Calculated properties

Q: What does r²SCAN give for La2Ir (Pnma)?
A: The wavelength (dip in reflectance) is 500 nm and the reflectance (dip in reflectance) is 29 %.

Q: What does r²SCAN give for Zn2InGa9 (P6/mmm)?
A: The calculated band gap is 0.00 eV.